Cs12O2Br5Cl3 (space group R32) | r2SCAN (remark: doubtful) | orientationally averaged effective hole mass (harmonic average) 6.403 mₑ
NaLiGe2Ta2O10 (space group C2) | r2SCAN | orientationally averaged effective hole mass (harmonic average) 4.517 mₑ
WSSe (space group R3m), ultrathin sheet, number of layers: 1 | RPBE | orientationally averaged effective hole mass (harmonic average) 0.470 mₑ
AlCuNCl (space group P3m1) | PBE (remark: doubtful) | orientationally averaged effective hole mass (harmonic average) 3.836 mₑ
HfZrGe2O8 (space group I-4) | revPBE (remark: doubtful) | orientationally averaged effective hole mass (harmonic average) 1.540 mₑ
GeP (space group C2/m), sheet, 1 layer | PBE+D3(BJ) | orientationally averaged effective hole mass (harmonic average) 0.430 mₑ
WMoO6 (space group Pmn21), sheet, 1 layer | r2SCAN | orientationally averaged effective hole mass (harmonic average) 1.157 mₑ
ordered Na2Se0.5S2.5 (space group Cm) | r2SCAN+rVV10 (remark: doubtful) | orientationally averaged effective hole mass (harmonic average) 1.581 mₑ
As2Te3 (space group C2/m), sheet, 4 layers | PBEsol+D3 (remark: doubtful) | orientationally averaged effective hole mass (harmonic average) 0.722 mₑ
Pb5Ge3Se8, sheet | PBE | orientationally averaged effective hole mass (harmonic average) 0.289 mₑ | ΔE_mix vs. isostructural 2D GeSe and 2D PbSe 22.55 meV/atom
Cd3TeSSe (space group Cm) | r2SCAN | orientationally averaged effective hole mass (harmonic average) 0.288 mₑ | energy relative to the composition-weighted average of Cd3S2Se and Cd3Te2Se in their Cm forms 11.44 meV/atom
CdMg7S4Te2Se2 (space group Pm) | PBEsol | orientationally averaged effective hole mass (harmonic average) 0.507 mₑ | energy relative to the composition-weighted average of Cd4S2TeSe and Mg4S2TeSe in their Pm forms 4.492 meV/atom
Pb4S2SeTe (space group R3m) | r2SCAN (remark: doubtful) | orientationally averaged effective hole mass (harmonic average) 0.155 mₑ
Cd3Mg3S3Te2Se (space group P31m) | GLLB-SC | orientationally averaged effective hole mass (harmonic average) 0.590 mₑ
Li2TaNbO6 (space group R3) | mBJ | orientationally averaged effective hole mass (harmonic average) 2.241 mₑ
α-GeSe (space group Pnma), sheet, 3 layers | LDA (remark: doubtful) | orientationally averaged effective hole mass (harmonic average) 0.156 mₑ
GeAsSe (space group Pnna), ultrathin sheet, number of layers: 1 | r2SCAN+D3(BJ) | orientationally averaged effective hole mass (harmonic average) 1.931 mₑ
ScAlO3 (space group R32) | SCAN (remark: doubtful) | orientationally averaged effective hole mass (harmonic average) 1.742 mₑ
plumbous iodide (space group Cmce), ultrathin sheet, 3-layer | rSCAN | orientationally averaged effective hole mass (harmonic average) 0.986 mₑ
Al2ScGaO6 (space group R3) | RPBE | orientationally averaged effective hole mass (harmonic average) 1.696 mₑ
In2Ga3AlAs3P3 (space group P1) | PBE | orientationally averaged effective hole mass (harmonic average) 0.130 mₑ | energy relative to the composition-weighted average of In2Ga3AlAs6 and In2Ga3AlP6 in their C2 forms 4.975 meV/atom
Sn4Sr3BaO12 (space group Im-3m) | PBEsol (remark: doubtful) | orientationally averaged effective hole mass (harmonic average) 0.990 mₑ
CdZnK2O3 (space group P21) | PBEsol | orientationally averaged effective hole mass (harmonic average) 0.711 mₑ | energy relative to the composition-weighted average of K2Cd2O3 and K2Zn2O3 in their P21/c forms -2.814 meV/atom
SnMg4SiGe2O12 (space group P1) | PBE (remark: doubtful) | orientationally averaged effective hole mass (harmonic average) 4.213 mₑ
SnZrZn4SiGeN8 (space group P1) | GLLB-SC | orientationally averaged effective hole mass (harmonic average) 0.669 mₑ
1T-SnSSe, ultrathin sheet, number of layers: 1 | r2SCAN+D3(BJ) | orientationally averaged effective hole mass (harmonic average) 0.388 mₑ
InAlScYN4 (space group Pmm2) | PBEsol | orientationally averaged effective hole mass (harmonic average) 0.590 mₑ | highest zone-center phonon frequency of the computed cell 649.1 1/cm
ordered Sn0.75Ge0.25I2 (space group R-3m) | GLLB-SC | orientationally averaged effective hole mass (harmonic average) 0.855 mₑ
LiAgTa2O6 (space group R32) | PBEsol (remark: doubtful) | orientationally averaged effective hole mass (harmonic average) 1.856 mₑ
ScInSe3 (space group P3m1) | optB88-vdW | orientationally averaged effective hole mass (harmonic average) 0.402 mₑ
HfPt2S6 (space group P-31m), sheet, 2 layers | SCAN | orientationally averaged effective hole mass (harmonic average) 0.999 mₑ
CsRbBrI (space group I4/mmm) | PBEsol | orientationally averaged effective hole mass (harmonic average) 1.109 mₑ | Voigt–Reuss–Hill shear modulus 7.57 GPa | Young's modulus (Voigt–Reuss–Hill average) 19.36 GPa | highest zone-center phonon frequency of the computed cell 81.52 1/cm | energy relative to the composition-weighted average of Cs2BrI and Rb2BrI in their P4/mmm forms 6.104 meV/atom | ν_VRH 0.278